With r²SCAN+rVV10, we obtain for SnGeSe3 (P-31m) an E_exf per unit area of 19.8 meV Å⁻², an energy cost per atom of exfoliating a layer of 76 meV atom⁻¹, an exfoliation energy from a more stable stacking of 20.3 meV Å⁻², a N(E_F) of the monolayer of 0.46 per eV per atom and a work function of the layer of 5.17 eV. With r²SCAN+rVV10, we obtain for BrCdIO2Pb2 (Cm, monoclinic) an E_exf per unit area of 21.4 meV Å⁻², an energy cost per atom of exfoliating a layer of 75 meV atom⁻¹ and an electrostatic potential step across the monolayer of 0.07 eV. With r²SCAN+rVV10, we obtain for Sr2Bi2Se5 (P-3m1) an E_exf per unit area of 18.1 meV Å⁻², an energy cost per atom of exfoliating a layer of 32 meV atom⁻¹ and a monolayer E_vac − E_VBM of 6.49 eV. Calculations on the tantalum selenide TaSe3 (P21/m, monoclinic) with r²SCAN+rVV10 yield an E_exf per unit area of 24.0 meV Å⁻², an energy cost per atom of exfoliating a layer of 55 meV atom⁻¹, a N(E_F) of the monolayer of 0.15 per eV per atom, a work function of the layer of 4.56 eV and a monolayer thickness t (top to bottom atomic plane) of 7.89 angstrom. With r²SCAN+rVV10, we obtain for C13H11CdNO7 (P-1) an E_exf per unit area of 23.6 meV Å⁻², an energy cost per atom of exfoliating a layer of 40 meV atom⁻¹, an exfoliation energy without layer relaxation of 30.6 meV Å⁻² and a monolayer E_vac − E_VBM of 5.94 eV. Calculations on AlSbSe3 (Cmc21) with r²SCAN+rVV10 yield an E_exf per unit area of 19.7 meV Å⁻², an energy cost per atom of exfoliating a layer of 99 meV atom⁻¹ and an exfoliation energy from a more stable stacking of 21.3 meV Å⁻². With r²SCAN+rVV10, we obtain for GeI2La2 (R-3m, rhombohedral) an E_exf per unit area of 12.8 meV Å⁻², an energy cost per atom of exfoliating a layer of 44 meV atom⁻¹ and a monolayer E_vac − E_VBM of 5.07 eV. With r²SCAN+rVV10, we obtain for the lithium thallium chloride LiTlCl4 (C2/m, monoclinic) an E_exf per unit area of 11.3 meV Å⁻², an energy cost per atom of exfoliating a layer of 46 meV atom⁻¹, a monolayer E_vac − E_VBM of 8.45 eV and an electron affinity (EA) of a single layer of 5.63 eV. Calculations on the platinum rhodium telluride Pt3RhTe8 (C2/m, monoclinic) with r²SCAN+rVV10 yield an E_exf per unit area of 35.7 meV Å⁻², an energy cost per atom of exfoliating a layer of 167 meV atom⁻¹, an exfoliation energy from a more stable stacking of 36.0 meV Å⁻², a N(E_F) of the monolayer of 0.24 per eV per atom and a work function of the layer of 5.05 eV. Calculations on Mn2Te3Se (Pm) with r²SCAN+rVV10 yield an E_exf per unit area of 24.0 meV Å⁻², an energy cost per atom of exfoliating a layer of 102 meV atom⁻¹, a N(E_F) of the monolayer of 0.40 per eV per atom, an electrostatic potential step across the monolayer of 0.28 eV and a net magnetic moment of the monolayer of 6.19 μB per formula unit. With r²SCAN+rVV10, we obtain for the zirconium sulfide ZrS2 (R-3m, rhombohedral) an E_exf per unit area of 15.9 meV Å⁻², an energy cost per atom of exfoliating a layer of 62 meV atom⁻¹, an exfoliation energy from a more stable stacking of 17.9 meV Å⁻² and a monolayer E_vac − E_VBM of 6.80 eV. With r²SCAN+rVV10, we obtain for C3SY8 (R-3m, rhombohedral) an E_exf per unit area of 121.7 meV Å⁻², an energy cost per atom of exfoliating a layer of 475 meV atom⁻¹, an exfoliation energy from a more stable stacking of 121.9 meV Å⁻², a N(E_F) of the monolayer of 0.63 per eV per atom and a work function of the layer of 3.90 eV.